DFT results

compound  symmetry  theory  volume [Å³ per atom]
TiRhZn  P-3m1  r²SCAN  14.4
Ga17O16(AsPO6)(AsO4)5  P1  r2SCANh  11.5
orthorhombic SnTi₂CaO₆  Pmc2₁  HSE06  11.9
rhombohedral Sb₈Te₃  R3̄m  r²SCAN  32.7